Formula	Symmetry	Method	Result
GdI3·9H2O	Pmmn	r²SCAN+rVV10	300 K effective density of valence-band states NV 5.1e+20 cm⁻³; energy offset ΔE to the next same-spin valence band 0.00 eV; ΔE to VB top of opposite spin 0.00 eV
Y2Zn6Al	C2/m	DFT-r2SCAN	E_form -0.37 eV atom⁻¹